Task: estimate the DFT (PBEsol) result for cubic antiperovskite Ca3SnN.
Answer: intrinsic resistivity at 300 K 55 micro-ohm cm

Task: estimate the DFT (PBEsol) result for B2 ScCd (Pm-3m, cubic).
Answer: cell volume per atom 21 Å³/atom